Computed values

| Crystal | Symmetry | System | Method | Result |
|---|---|---|---|---|
| Ca2BiMnO6 | Cmc21 | - | DFT-HSE06 | calculated least direct gap 3.30 eV; density 4.97 g/cm³; energy above competing phases 33 meV/atom |
| Li6Rh2In | R-3m | - | DFT-r2SCAN | volume 14.8 Å³/atom |
| Pb5Bi2S8 | Cmcm | - | r2SCAN+rVV10 | energy of formation -0.59 eV/atom |
| Ca2FeN2 | C2/m | - | DFT-r2SCAN | net moment 0.00 μB/atom |
| MgB12C2 | Imma | - | DFT-r2SCAN | shear modulus 227 GPa; Young's modulus 514 GPa |
| TiVN | Pmn21 | - | DFT-r2SCAN | centre of the filled V d states -2.11 eV |
| TaMnAl | Cmcm | - | DFT-r2SCAN | bulk modulus 147 GPa |
| Sr2Co4GaSi3 | P4mm | element: H | DFT-PBEsol | mean binding energy of H in the voids 0.18 eV; swelling on filling with H 1.1 %; H atoms taken up per formula unit 2 |
| AgIn5S8 | Pmma | no spin | DFT-r2SCAN | energy of formation -0.73 eV/atom |
| BaCo2Ge2 | I4/mmm | - | DFT-PBEsol | energy of formation -0.43 eV/atom |
| La2Co2O3Te2 | I4/mmm | - | DFT-HSE06 | calculated band gap 2.26 eV |
| YInSe2 (0001) surface | R-3m | - | r2SCAN+rVV10 | ionization energy 4.47 eV |
| V5Pt (11-1) surface | C2/m | - | DFT-r2SCAN | surface energy 2.94 J/m2 |
| C4H6O3N2 | P212121 | - | r2SCAN+D4 | static permittivity 3.7 |
| Zn2SiTe4 (110) surface | I-4 | - | r2SCAN+rVV10 | surface energy 0.68 J/m2 |
| TaNiPt2 | I4/mmm | double counting: fixed, bands: r2scan, kelvin: 600 | r2SCAN+DMFT at 600 K with a fixed double counting | magnetic ions' share of the states at the poorer edge of the gap by DMFT, taken as 0 if there is no gap or a wide band sets it 0.00 % |